Mg₂CoSe₃ (Cm); r²SCAN+rVV10; volume per atom 20.5 Å^3/atom
Ni₁₁Sb (P3̄m1); r2SCAN; volume per atom 11.2 Å^3/atom
KClF₄ (I4/mcm); r2SCAN; bulk elastic modulus 25 GPa
SrAlSi₅O₂N₇ (P1); derived from the RPA on the volume (on r²SCAN's orbitals); density calculated in the random-phase approximation 3.27 g cm⁻³
AcBiOTeS (P4/nmm); HSE06 with spin-orbit coupling; theoretical E_gap 0.25 eV
SrCuO2 (P6/mmm); r2SCAN; ΔHf -1.62 eV per atom
TiCN2 (R-3m), double counting: fixed, bands: pbesol, kelvin: 600; PBEsol+DMFT at 600 K with a fixed double counting, paramagnetic; DMFT bandgap Eg in the PM phase 0.0 eV; DMFT mass enhancement 1.61; DMFT Sommerfeld coefficient Cel/T per formula unit 5.3 mJ/(mol K²); maximum single-axis long-lived local moment of the paramagnetic phase from DMFT 0.47 Bohr magnetons; maximum root-mean-square z component of the instantaneous local moment in DMFT 1.64 Bohr magnetons
Sn₂(PO₄)Cl (Ama2); r²SCAN+rVV10; G 23 GPa; elastic modulus 57 GPa
AgGaI4 (I-4); r2SCAN; D_calc 4.60 g cm⁻³; energy relative to competing phases -33 meV/atom; cohesive energy (E_coh) 2.31 eV per atom
CoBr2 (Pnnm), (211) surface; r²SCAN+rVV10; surface formation energy 0.26 J/m2
RbSr₂AsI₂ (P3̄m1); r2SCAN; ΔHf -1.69 eV per atom
CaV₂O₆ (C2/m); r²SCAN+rVV10; ΔHf -2.87 eV per atom
Sc₃Ir₃B (P2/c), no spin; r2SCAN; D_calc 10.89 g cm⁻³; cohesive energy (E_coh) 6.57 eV per atom; density of states at the Fermi energy 0.544 per eV per atom
Hf2ZrTaFe8 (P3m1), (01-11) surface; r2SCAN; surface formation energy 2.62 J/m2
Zr₃MoN₆ (Cmc2₁); PET-MAD, harmonic, on a structure that the potential relaxed and DFT didn't; MLIP-predicted lowest ω_opt(Γ) (< 0 if imaginary) 104 cm-1; highest Γ-point phonon frequency without LO-TO splitting (machine-learning potential) 932 cm-1; lowest phonon frequency at cell-doubling wavevectors from a machine-learning potential (negative if imaginary) 76 cm-1; imaginary soft-mode frequency from an ML potential (most negative value, 0 if none) 0 cm-1; phonon ω_max (MLIP) 940 cm-1; mean phonon frequency ⟨ω⟩ (MLIP) 402 cm-1
FeCo2RhPd2 (Amm2); r2SCAN; volume per atom 13.2 Å^3/atom
CuScS₂ (P3m1); derived from DFT (r²SCAN); starting DFT (r2SCAN) gap for G0W0 1.17 eV
Cu₃Ru₂Ta₂O₁₂ (Pn3̄); r²SCAN+U; D_calc 7.61 g cm⁻³; energy relative to competing phases 38 meV/atom; density of states at the Fermi energy 0.26 per eV per atom
CaMnBeP₂ (P4/nmm); r2SCAN; magnetic moment per atom 0.00 Bohr magnetons per atom
VFeAl (Imma); r2SCAN; volume per atom 13.5 Å^3/atom
Sc₂Pd₃PtGa₂(110) slab (Pmc2₁); r2SCAN; surface formation energy 1.51 J/m2
ScHfSi (P4/nmm); r2SCAN; magnetic moment per atom 0.00 Bohr magnetons per atom
NiBSb₂ (Cmcm); r²SCAN+rVV10; D_calc 7.21 g cm⁻³; energy relative to competing phases 359 meV/atom; cohesive energy (E_coh) 4.00 eV per atom; density of states at the Fermi energy 0.61 per eV per atom
orthorhombic LaFeO₃ (Pnma); r2SCAN; theoretical E_gap 1.72 eV
Fe5CoPt2 (R-3m); r2SCAN; G 64.4 GPa; elastic modulus 174 GPa
TiAg₂ (P6/mmm); optB86b-vdW; volume per atom 16.8 Å^3/atom
chalcopyrite BeSiN₂; diffusion Monte Carlo on cohesion (with LDA's fixed nodes); DMC atomization energy per atom 5.87 eV per atom
Pb₂ReO₄ (Pbam); r2SCAN; D_calc 9.76 g cm⁻³; energy relative to competing phases 22 meV/atom; cohesive energy (E_coh) 4.90 eV per atom
NbAuSn₂ (P1); r2SCAN; volume per atom 22.2 Å^3/atom
Au₂GaSi₂ (C2/m); r2SCAN; D_calc 9.04 g cm⁻³; energy relative to competing phases 19 meV/atom; cohesive energy (E_coh) 3.88 eV per atom; density of states at the Fermi energy 0.17 per eV per atom
MgAl₂GeO₆ (P2₁/c); r2SCAN; ΔHf -2.80 eV per atom
Zn4SbAsI2 (I-4), light: lamp, lifetime: 1, gap: HSE06, bands: semilocal; AMSET (on r²SCAN's bands); electron mobility in the cell 187.7 cm²/Vs; hole drift mobility in the PV cell 18.7 cm²/Vs